DFT results

Crystal & Space group & Case & Functional & Remark & Result \\
\hline
gas-phase adduct of NbCl5 with CH3SH preceding protonolysis to Nb(CH3S)Cl4 and HCl & - & spin multiplicity 1 & r²SCAN-D4//ωB97X-D3(BJ) & not checked against measurements & H(298 K) − ΣH(free reactants, 298 K) -64.6 kJ mol⁻¹ \\
CF4 adsorbed on Ge(100)-(2×1), with one OH and one H on each dimer, and every OH on the same side of the row & - & coverage 0.78 per nm², intact & rev-vdW-DF2//r²SCAN+rVV10 & not checked against measurements & E_ad (negative values indicate attraction to the surface) -0.19 eV \\
the reaction SiBrI2* → SiBrI* + I* on Si-terminated Mo5Si3(110) & - & - & rev-vdW-DF2 & this method missed its lab check; the saddle is mainly another motion than the bond's breaking; further bonds break past the saddle & forward barrier E_a,fwd, referenced to the adsorbed reactant 0.11 eV \\
monoclinic zirconium oxide & - & Y-Nb pair (Y_Zr–Nb_Zr), charge -1, spin 1/2, about C1 symmetry, nucleus: O with 3 Zr at 2.12 to 2.29 Å and 1 Nb at 2.20 Å, 2.2 Å from the atom with the most spin & r²SCAN on HSE06 geometries & the sign means little, as η is near 1 & eQV_zz/h at the ¹⁷O nucleus -1.21 MHz \\
orthorhombic RhSi (rhodium monosilicide) & Pnma & Mo solute, element-rich limits at μ_i = μ_i(pure element) or where a vacancy formation energy reaches zero, other compounds neglected & optB86b-vdW on r²SCAN geometries & the same calculation in r2SCAN missed its lab check; this route is in doubt & equilibrium activation energy for diffusion by the Rh vacancy mechanism, relative to its most stable site (Rh-rich limit) 5.15 eV; equilibrium activation energy for diffusion by the Rh vacancy mechanism, relative to its most stable site (Si-rich limit) 3.57 eV \\
triclinic Ge4SeS3 & P-1 & Ru interstitial defect, ordered phase of the alloy & r²SCAN+rVV10 & the spin is unsure; a lower state may be missing & on-site magnetic moment of Ru in the -1 charge state, integrated over the PAW sphere 0.28 μB \\
reduced-density amorphous InGaZnO4 (ρ = 5.53 g cm⁻³) & - & O atom (neighbours Ga at 1.88 Å (which has 4 O), Ga at 1.91 Å (4 O), Zn at 2.06 Å (4 O), Zn at 2.40 Å (4 O); 2.29 Å from the defect) at an O vacancy (charge 0; the missing O was bonded to 1 In, 1 Ga and 1 Zn; nearest metals Zn at 2.2 Å, In at 2.2 Å, Ga at 2.6 Å, Zn at 3.2 Å and Zn at 3.3 Å), smeared by 1 eV, energy axis anchored to the peak position measured for ZnO & r²SCAN with a full core hole & such values missed their lab check; a learned potential made the glass; it may ionize in a larger cell & O K-edge absorption threshold (taken at a cross-section of 0.25 Mb) 532.68 eV; E_centroid (O K-edge XAS, 528–548 eV) 538.32 eV; O K-edge XAS peak position (1st of 2 peaks) 534.5 eV; O K-edge NEXAFS peak energy (2nd peak out of 2) 546.3 eV \\
(2×2) phase of fcc-site O on Ir(111) at 1/4 ML coverage & - & Cl atom (bonded to 3 Ir of the surface) of reacted MoOCl4 (split into Cl3MoO (on Ir and O) and Cl (on Ir)), at a coverage of 0.98/nm² & RPBE ΔSCF on r²SCAN+rVV10 geometries & not checked against measurements; other products may be lower & ΔBE(Cl 2p3/2) vs. Cl bonded to Mo in MoOCl4(g) (adsorbate-free surface work function Φ added) -1.61 eV \\
adsorbed OH on clean anatase-TiO2(001) & - & intact molecule, surface coverage 0.78 nm^-2 & r²SCAN+rVV10 & the real surface's reconstruction is left out; the surface is metastable, as it has a lower form; a bond of the surface opens & slab deformation energy 2.97 eV; E(adsorbate in adsorbed geometry) − E(relaxed free adsorbate) 0.06 eV; interaction energy between the distorted adsorbate and distorted surface -5.46 eV; E_ads,nl (nonlocal dispersion part of the adsorption energy) -0.06 eV; ΔE_ZPE on adsorption 0.12 eV; harmonic wavenumber of the highest-frequency adsorbate mode 2574 cm^-1 \\
an O vacancy with added N near the interface of SiO2 on the polar faces of Al0.25Ga0.75N & - & 1.0 Å into the amorphous SiO2 from interface 1, the metal face, (0001), of Al0.25Ga0.75N against SiO2 & DFT-HSE06 & one site in one model; not checked against measurements & E_b(N) at constant q = +1 (vs. free N atom, E_b > 0 means bound) 4.94 eV; E_b(N) at constant q = 0 (vs. free N atom, E_b > 0 means bound) 5.12 eV; E_b vs. free N atom (E_F = E_c of Al0.25Ga0.75N, > 0 if bound) 6.21 eV \\
interstitial H in amorphous In-W-Zn-O with an In:W:Zn atomic ratio of 3:1:2 & - & charge +1, H bonded to an O whose In neighbours lie at 2.12, 2.21, 2.33 Å, next O at 1.67 Å from the H & DFT-r2SCAN & a learned potential made the glass; this method's wavenumbers just missed their lab check & O-H stretching mode frequency (harmonic) 3000 cm^-1; O–H bond distance 1.001 Å; net atomic charge of H from Bader analysis 0.62 e \\
amorphous Ga-Zn-O with Ga:Zn = 1:2 & - & Zn atom (bonded to 4 O; 2.62 Å from the defect) at an O vacancy holding two H (charge +2; as one H on metal and a hydroxyl; the missing O was bonded to 1 Ga and 3 Zn; nearest metals Ga at 1.7 Å, Zn at 2.1 Å, Zn at 2.3 Å, Zn at 2.9 Å and Ga at 3.4 Å) & DFT-r2SCAN & not checked against measurements; a learned potential made the glass; without the cell's charged background, about 0.2 eV higher per unit of positive charge; with the core hole its sign may differ & initial-state contribution to the Zn 1s binding energy shift from the average over Zn atoms in the defect-free film 0.96 eV; initial-state Zn 1s core-level binding energy shift relative to the same atom in the defect-free structure 0.91 eV \\
A-type lanthanum(III) oxide & - & H-Y pair (H_i–Y_La), charge 0, spin 1/2, about Cs symmetry, nucleus: O with 4 La at 2.36 to 2.44 Å and 1 H at 2.45 Å, 2.45 Å from the atom with the most spin, mean of 2 alike & DFT-HSE06 & this charge is never the stable one & p-orbital spin population in the atom's PAW sphere 0.053 electrons \\
polar o-HfO2 co-doped on the cation sublattice with Sr (3.12%) and Nb (6.25%) & - & fully relaxed, single Hf29Nb2SrO64 SQS & DFT-PBEsol & - & mean static dielectric constant at fixed strain 23.8; static relative permittivity ε_r along the long axis a at constant strain 21.3; static dielectric tensor component ε_22 at constant strain 26.6; static dielectric constant along the polar c axis at fixed strain 23.4 \\
dissociation of adsorbed CH3OH into CH2OH* and H* on Al-terminated Ni2Al3(10-11) & - & - & rev-vdW-DF2 & not checked against measurements & reaction energy E_rxn, non-interacting separate adsorbates -0.50 eV \\
4H-SiC (P63mc) with Tl on 6.25% of the C sites (3.0×10²¹ cm⁻³) & - & periodic array of neutral dopants, site beside 4 Si (hexagonal), at the undoped r2SCAN lattice, site symmetry 3m, no spin-orbit coupling & TASK on r²SCAN geometries & not checked against measurements; the structure may be peculiar to so small a cell; another form is close in energy, and other methods may prefer it & ΔE_VBM (doped minus undoped, host cores aligned) -0.314 eV; band-unfolding weight of the VBM state 71 %; Tl share of the VB edge 0.3 % \\